Computed values

Compound; Symmetry; Functional; Energy of formation [eV/atom]
TmPdZn; P-62m; DFT-r2SCAN; -0.8
Y2O2Te; I4/mmm; DFT-r2SCAN; -3.3
Tl₅As; C2/m; DFT-r2SCAN; 0.0
BiZr₂O₂; I4/mmm; DFT-r2SCAN; -2.4
Sr₃CaMn₂FeO₁₀; I4mm; DFT-r2SCAN; -2.6
CoPbGe; F-43m; DFT-PBEsol; 0.2
MoCr₂B₄; Immm; DFT-r2SCAN; -0.4
In₂Ga; C2/m; r²SCAN+rVV10; 0.1